DFT results

Crystal; Symmetry; Functional; ΔEf [eV/atom]; experiment
Ru2TiSi; Fm-3m; BEEF-vdW, with its ensemble's spread; -0.88; -
lutetium monosilicide (LuSi); Cmcm, No. 63; optB86b-vdW; -0.82; -
inverse spinel nickel ferrite; Imma, No. 74; r2SCAN+rVV10; -1.62; NiFe2O4 (cubic, Fd-3m): formation enthalpy -1077 kJ/mol, or -1.595 eV/atom
Cd₁₂Ge₁₇B₈O₅₈; P-4, No. 81; vdW-DF2; -1.78; -